First-principles data

Compound & Space group & Case & Method & Remark & Result \\
\hline
tetragonal YNiB₄ & I4/mmm & - & r2SCAN-L & - & near-Fermi-level density of states (DOS, window half-width ≈ 0.4 eV) 0.263 states/eV per atom \\
tetragonal Y₂IrNi & P4/mmm & point defect Ir(Y)[0], 32 atoms/cell & vdW-DF-cx & - & near-Fermi-level density of states (DOS, window half-width ≈ 0.4 eV) 0.680 states/eV per atom \\
trigonal ZrIrAs & P31m & point defect V(As)[0] (next to 6 Ir and 3 Zr), 27 atoms/cell & r2SCAN+rVV10 & - & near-Fermi-level density of states (DOS, window half-width ≈ 0.4 eV) 0.424 states/eV per atom \\
triclinic TaSn₂S₄Se₂ & P1 & - & HSE06+D3(BJ) & - & near-Fermi-level density of states (DOS, window half-width ≈ 0.4 eV) 0.150 states/eV per atom \\
tetragonal BaBi₂ & I4₁/amd & - & SOGGA & - & near-Fermi-level density of states (DOS, window half-width ≈ 0.4 eV) 0.527 states/eV per atom \\
ScCuIn & P63/mmc & neutral In vacancy, 36-atom cell & r2SCAN+SOC & - & near-Fermi-level density of states (DOS, window half-width ≈ 0.4 eV) 0.597 states/eV per atom \\
tetragonal Ti₂NbMo₅ & I4/mmm & point defect Nb(Mo)[0] (next to 8 Mo), 32 atoms/cell & AM05 & - & near-Fermi-level density of states (DOS, window half-width ≈ 0.4 eV) 1.043 states/eV per atom \\
tetragonal SrCa₁₁ & P4/mmm & point defect V(Ca)[0] (site 3 of 5), 24 atoms/cell & DFT (LDA) & - & near-Fermi-level density of states (DOS, window half-width ≈ 0.4 eV) 1.245 states/eV per atom \\
hexagonal YPd₆Ga₄ & P-6m2 & point defect Zn(Ga) (9-fold site), site fraction 1/12 & r2SCAN+SOC & - & near-Fermi-level density of states (DOS, window half-width ≈ 0.4 eV) 0.385 states/eV per atom \\
VW2 & I4/mmm & Sn substituting for V, 1 in 9 & r2SCAN+rVV10 & - & near-Fermi-level density of states (DOS, window half-width ≈ 0.4 eV) 0.571 states/eV per atom \\
rhombohedral Ti₈C₅ & R-3m & point defect Ir(Ti) (3-fold site), site fraction 1/16 & r2SCAN+SOC & - & near-Fermi-level density of states (DOS, window half-width ≈ 0.4 eV) 0.490 states/eV per atom \\
tetragonal Ni₉Ge₂As & P4/mmm & - & DFT-r2SCAN & doubtful: the average over energy may be far from the value at the Fermi level itself, and can even change the other way & near-Fermi-level density of states (DOS, window half-width ≈ 0.4 eV) 0.643 states/eV per atom \\
MnCu2O5 & C2/m & neutral O vacancy (2-fold site), 32-atom cell & r2SCAN+rVV10 & - & near-Fermi-level density of states (DOS, window half-width ≈ 0.4 eV) 0.339 states/eV per atom; spin polarization near EF 20.30 %; M_tot per cell 5.266 μB; largest atomic spin magnetic moment 2.203 μB \\
cubic Laves phase YCo₂ & - & point defect Lu(Y), site fraction 1/8 & DFT-r2SCAN & - & near-Fermi-level density of states (DOS, window half-width ≈ 0.4 eV) 0.831 states/eV per atom; spin polarization near EF -57.52 %; M_tot per cell 16.17 μB; largest atomic spin magnetic moment 1.420 μB \\
trigonal Sr₃NbAl₂O₉ & P-3m1 & point defect La(Sr) (site 2 of 2), 11.1% La doping & BLYP & - & near-Fermi-level density of states (DOS, window half-width ≈ 0.4 eV) 0.325 states/eV per atom \\
Zr12C6AsP2Se3 & P-62m & - & DFT-HSE06 & - & near-Fermi-level density of states (DOS, window half-width ≈ 0.4 eV) 0.294 states/eV per atom; ΔH_mix relative to Zr₄C₂PSe (P-6m2) and Zr₄C₂AsSe (P-6m2) 2.359 meV/atom \\
orthorhombic BaPd₃Ge & Imma & point defect Si(Ge), site fraction 1/6 & DFT-HSE06 & - & near-Fermi-level density of states (DOS, window half-width ≈ 0.4 eV) 0.352 states/eV per atom \\
orthorhombic Mo₂CrIr₅ & Amm2 & point defect V(Mo)[0] (next to 2 Cr, 8 Ir and 2 Mo), 32 atoms/cell & DFT-HSE06 & - & near-Fermi-level density of states (DOS, window half-width ≈ 0.4 eV) 0.533 states/eV per atom \\
AsP3 & Cm & Sb substituting for As, 1 in 12 & rVV10 & - & near-Fermi-level density of states (DOS, window half-width ≈ 0.4 eV) 0.173 states/eV per atom \\
tetragonal La₂Rh₃GaSi₄ & P-4m2 & point defect Siᵢ[0], 30 atoms/cell & DFT-PBEsol & - & near-Fermi-level density of states (DOS, window half-width ≈ 0.4 eV) 0.468 states/eV per atom \\
cubic MgPtIn & F-43m & - & HISS & - & near-Fermi-level density of states (DOS, window half-width ≈ 0.4 eV) 0.362 states/eV per atom \\
tetragonal In₃Sn & I4/mmm & - & DFT (LDA) & doubtful & near-Fermi-level density of states (DOS, window half-width ≈ 0.4 eV) 0.401 states/eV per atom \\
CdO & Fm-3m & - & M11-L & doubtful: the average over energy may be far from the value at the Fermi level itself, and can even change the other way & near-Fermi-level density of states (DOS, window half-width ≈ 0.4 eV) 0.107 states/eV per atom \\
trigonal Ca₃LaPt₈ & P3m1 & point defect V(Ca)[0] (next to 4 Ca and 12 Pt), 36 atoms/cell & DFT-r2SCAN & - & near-Fermi-level density of states (DOS, window half-width ≈ 0.4 eV) 0.520 states/eV per atom \\